Computed values

We ran SevenNet-l3i5 (machine-learned potential) on an Al$_{\mathrm{Si}}$ center (site 2 of 2) in ordered Hf$_{0.5}$Zr$_{0.5}$SiO$_4$ [I$\bar{4}$m2, #119] (1/6 substitution) and found that its substitution energy is 2.41 eV.

We ran PBE+D3(BJ) on Bi substituting for Sn in ZrSnSe4 [P-3m1] (1 in 4) and found that its substitution energy is 0.97 eV.

We ran PBE+D3 on Ga substituting for Mg in MgSiO3 [C2/m] (1 in 6) (remark: doubtful: it includes the strain energy of another functional's geometry) and found that its substitution energy is 3.85 eV.

We ran PET-OMat-S (machine-learned potential) on Zr substituting for Sc (site 2 of 2) in YSc4InN6 [C2/m] (1 in 12) and found that its substitution energy is -0.05 eV.

When an As$_{\mathrm{Si}}$ center in fluorite-type cobalt disilicide [Fm$\bar{3}$m, #225] (1/16 substitution) is calculated with r²SCAN, the substitution energy is 0.72 eV.

We ran PBE+D3(BJ) on Se substituting for S (next to 3 Cd and 1 Hg) in Cd2Hg4S3Te3 [P3m1] (1 in 9) (remark: doubtful: it includes the strain energy of another functional's geometry) and found that its substitution energy is 0.10 eV.

When a Ge$_{\mathrm{Bi}}$ center in Ca$_3$TiCBi$_2$ [P$\bar{6}$m2, #187] (1/8 substitution) is calculated with PBE, the substitution energy is 0.39 eV.

We ran PET-OMat-S (machine-learned potential) on a Sn$_{\mathrm{Bi}}$ center (site 3 of 3) in Bi$_3$AlO$_6$ [R3, #146] (1/9 substitution) and found that its substitution energy is -0.15 eV.

When a Si$_{\mathrm{Al}}$ center in CdAl$_2$S$_4$ (cadmium thioaluminate) [I4$_1$/amd, #141] (1/8 substitution) is calculated with PBEsol+D3(BJ) (remark: doubtful: it includes the strain energy of another functional's geometry), the substitution energy is 2.32 eV.

We ran PET-OMAD-S (machine-learned potential) on a Ga$_{\mathrm{Ge}}$ center (7-fold site) in TaBGe$_2$ [P3m1, #156] (1/18 substitution) and found that its substitution energy is -0.04 eV.

We ran MACE-MPA-0 (machine-learned potential) on a Cl$_{\mathrm{S}}$ center in HfOS (hafnium oxysulfide) [P2$_1$3, #198] (1/8 substitution) and found that its substitution energy is -0.02 eV.

We ran LDA on a Ga$_{\mathrm{Sn}}$ center (site 2 of 2) in ordered Sn$_{0.75}$Ge$_{0.25}$O$_2$ [Immm, #71] (1/6 substitution) and found that its substitution energy is 1.17 eV.

When a W$_{\mathrm{V}}$ center in VMoN$_2$ [P6$_3$/mmc, #194] (1/8 substitution) is calculated with r²SCAN+rVV10, the substitution energy is 1.64 eV.

When an As$_{\mathrm{Ge}}$ center (7-fold site) in Pt$_5$NiGe$_3$Si [Amm2, #38] (1/9 substitution) is calculated with PET-MAD-S 1.6 (machine-learned potential), the substitution energy is 0.44 eV.

When a Zn$_{\mathrm{Al}}$ center (site 1 of 2) in Al$_4$C$_3$ (aluminium carbide) [C2/m, #12] (biaxial ε$_∥$ = +1.2% on (11$\bar{2}$0), doping level 1/16) is calculated with AM05 (remark: doubtful: it includes the strain energy of another functional's geometry), the substitution energy is 2.52 eV.

When Sn substituting for In (site 1 of 2) in In3GaAl2Sb6 [P-4m2] (1 in 6) is calculated with PBEsol (remark: doubtful), the substitution energy is 0.68 eV.

We ran PBEsol on an As$_{\mathrm{Si}}$ center (site 1 of 2) in Ge$_2$Si [P3m1, #156] (+4.5% biaxial strain in the (0001) plane (cubic {111}), 1 in 8 substituted) (remark: doubtful) and found that its substitution energy is 0.05 eV.

When a Ga$_{\mathrm{Al}}$ center (site 1 of 2) in In$_5$Al$_2$P$_7$ [Cm, #8] (1/6 substitution) is calculated with SevenNet-l3i5+D3(BJ) (machine-learned potential), the substitution energy is 0.39 eV.

We ran MS2 on a P$_{\mathrm{Si}}$ center in SiC (silicon carbide) [R3m, #160] (biaxial ε$_∥$ = -1% on (111), doping level 1/16) (remark: doubtful: it includes the strain energy of another functional's geometry) and found that its substitution energy is 1.60 eV.

When a Cd$_{\mathrm{Zn}}$ center (site 1 of 4) in ordered Hg$_{0.5}$Zn$_{0.5}$S$_{0.75}$Se$_{0.25}$ [P3m1, #156] (1/12 substitution) is calculated with PBE, the substitution energy is 0.06 eV.

When the point defect Cd_In in Al1 As3 B1 In1 [P3m1, trigonal] (1-in-4 replacement) is calculated with PBE, the substitution energy is 0.31 eV.

When a Se$_{\mathrm{N}}$ center in δ-hafnium mononitride (1/16 substitution) is calculated with PBEsol, the substitution energy is 5.21 eV.

We ran PET-OMAD-S (machine-learned potential) on Hf substituting for Nb (site 1 of 2) in TaNbSi4 [P2] (1 in 6) and found that its substitution energy is 0.24 eV.

We ran PET-MAD-S 1.6 (machine-learned potential) on a N$_{\mathrm{C}}$ center in GeSi$_4$C [Cm, #8] (1/6 substitution) and found that its substitution energy is -0.36 eV.